Simulation summary

| Compound | Space group | Method | Result |
|---|---|---|---|
| NbMnRuSn | F-43m | r2SCAN | interband part of Im ε(ω) at a photon energy of 3 eV 25; interband part of Im ε(ω) at a photon energy of 5 eV 12 |
| LaZn2 | P6/mmm | r2SCAN | reflection dip wavelength λ$_{dip}$ 610 nm; R$_{min}$ at the reflectivity dip 59 % |
| rhombohedral NpY$_3$Li$_4$Se$_8$ | R$\bar{3}$m | r2SCAN | ab-plane effective electron mass 0.48 mₑ; electron effective mass along [001] 0.62 mₑ |
| K4Y3BiO8 | R-3m | HSE06 | calculated band gap E$_g$ 3.95 eV |
| C14H18Cl2CrN2 | P-1 | r2SCAN+rVV10 | number of electrons in occupied 2p states per C atom 2.8; centroid of the occupied C 2p PDOS (E$_{VBM}$ = 0) -5.76 eV; number of electrons in occupied 3p states per Cl atom 5.6; centroid of the occupied Cl 3p PDOS (E$_{VBM}$ = 0) -2.53 eV |
| trigonal Al$_2$InLa$_3$ | P$\bar{3}$m1 | r2SCAN | unscreened Drude plasma energy 3.02 eV; smallest principal value of unscreened ħω_p 2.73 eV; lowest plasmon energy ħω_pl 11.81 eV; plasmonic quality factor −ε$_1$/ε$_2$ at 633 nm 0.17; solar absorptivity of the opaque material 38 %; T$_{lum}$ (film thickness 10 nm) 18 % |
| Mg2V2O7 | P-1 | r2SCAN + SOC | valence-band spin splitting Δ$_v$ 0.00 meV; k-linear spin-splitting coefficient of the valence band 0.00 eV Å; conduction-band spin splitting Δ$_c$ 0.00 meV; conduction-band spin-splitting coefficient α 0.00 eV Å |
| orthorhombic AlGaAu$_3$Ba | Cmcm | r2SCAN | mean atomic volume 24.7 Å³/atom |